monoclinic Ca<sub>2</sub>BiI (space group No. 15)
functional: a search for surface states (r2SCAN)
remark: may differ on a face or cut of like energy; a narrow gap among heavy atoms, without spin-orbit coupling
calculated total extent of surface states into the band gap: 0.01 eV
calculated extent of occupied surface states into the band gap: 0.00 eV
calculated energy depth to which empty surface states extend into the bandgap: 0.01 eV

tetragonal ZnBeSe<sub>2</sub> (space group No. 122)
functional: a search for surface states (r2SCAN+rVV10)
remark: may differ on a face or cut of like energy
calculated total extent of surface states into the band gap: 0.12 eV
calculated extent of occupied surface states into the band gap: 0.00 eV
calculated energy depth to which empty surface states extend into the bandgap: 0.12 eV

tetragonal CdAl<sub>2</sub>Te<sub>4</sub> (space group No. 121)
functional: a search for surface states (r2SCAN)
remark: may differ on a face or cut of like energy
calculated total extent of surface states into the band gap: 0.08 eV
calculated extent of occupied surface states into the band gap: 0.08 eV
calculated energy depth to which empty surface states extend into the bandgap: 0.00 eV

rhombohedral La<sub>3</sub>AsSe<sub>3</sub> (space group No. 161)
functional: a search for surface states (r2SCAN+rVV10)
remark: may differ on a face or cut of like energy
calculated total extent of surface states into the band gap: 0.00 eV
calculated extent of occupied surface states into the band gap: 0.00 eV
calculated energy depth to which empty surface states extend into the bandgap: 0.00 eV

monoclinic Cu<sub>2</sub>Ga<sub>2</sub>W<sub>3</sub>MoO<sub>16</sub> (space group No. 7)
functional: a search for surface states (r2SCAN)
calculated total extent of surface states into the band gap: 0.01 eV
calculated extent of occupied surface states into the band gap: 0.01 eV
calculated energy depth to which empty surface states extend into the bandgap: 0.00 eV

monoclinic Sr<sub>2</sub>CaAl<sub>2</sub>As<sub>2</sub>P<sub>2</sub> (space group No. 15)
functional: a search for surface states (r2SCAN)
remark: may differ on a face or cut of like energy
calculated total extent of surface states into the band gap: 0.00 eV
calculated extent of occupied surface states into the band gap: 0.00 eV
calculated energy depth to which empty surface states extend into the bandgap: 0.00 eV

spinel cadmium aluminum oxide
functional: a search for surface states (r2SCAN)
calculated total extent of surface states into the band gap: 1.04 eV
calculated extent of occupied surface states into the band gap: 1.04 eV
calculated energy depth to which empty surface states extend into the bandgap: 0.00 eV

triclinic Sc<sub>4</sub>Sn<sub>3</sub>O<sub>12</sub> (space group No. 2)
functional: a search for surface states (r2SCAN)
calculated total extent of surface states into the band gap: 0.31 eV
calculated extent of occupied surface states into the band gap: 0.30 eV
calculated energy depth to which empty surface states extend into the bandgap: 0.02 eV

cubic Mg<sub>4</sub>B<sub>6</sub>O<sub>13</sub> (space group No. 217), face: (1 1 0), atoms: as cut
functional: a search for surface states (r2SCAN)
calculated total extent of surface states into the band gap: 5.58 eV

monoclinic stannic sulfate (Sn(SO<sub>4</sub>)<sub>2</sub>) (space group No. 14)
functional: a search for surface states (r2SCAN)
remark: may differ on a face or cut of like energy
calculated total extent of surface states into the band gap: 0.34 eV
calculated extent of occupied surface states into the band gap: 0.29 eV
calculated energy depth to which empty surface states extend into the bandgap: 0.05 eV

triclinic CaAl<sub>3</sub>BO<sub>7</sub> (space group No. 2)
functional: a search for surface states (r2SCAN)
calculated total extent of surface states into the band gap: 0.94 eV
calculated extent of occupied surface states into the band gap: 0.90 eV
calculated energy depth to which empty surface states extend into the bandgap: 0.04 eV

orthorhombic ZnBeS<sub>2</sub> (space group No. 26)
functional: a search for surface states (r2SCAN)
remark: may differ on a face or cut of like energy
calculated total extent of surface states into the band gap: 0.10 eV
calculated extent of occupied surface states into the band gap: 0.00 eV
calculated energy depth to which empty surface states extend into the bandgap: 0.10 eV

orthorhombic IrAsS (space group No. 29)
functional: a search for surface states (r2SCAN)
calculated total extent of surface states into the band gap: 0.55 eV
calculated extent of occupied surface states into the band gap: 0.42 eV
calculated energy depth to which empty surface states extend into the bandgap: 0.13 eV

trigonal BaGa<sub>4</sub>O<sub>7</sub> (space group No. 149)
functional: a search for surface states (r2SCAN)
calculated total extent of surface states into the band gap: 0.37 eV
calculated extent of occupied surface states into the band gap: 0.28 eV
calculated energy depth to which empty surface states extend into the bandgap: 0.09 eV

trigonal CdBeTe<sub>2</sub> (space group No. 156)
functional: a search for surface states (r2SCAN+rVV10)
remark: a learned potential puts a cut that couldn't be used 0.32 J/m² lower; the crystal distorts in a learned potential
calculated total extent of surface states into the band gap: 0.65 eV

tetragonal Mg<sub>2</sub>TeSe (space group No. 115)
functional: a search for surface states (r2SCAN+rVV10)
remark: may differ on a face or cut of like energy
calculated total extent of surface states into the band gap: 0.22 eV
calculated extent of occupied surface states into the band gap: 0.22 eV
calculated energy depth to which empty surface states extend into the bandgap: 0.00 eV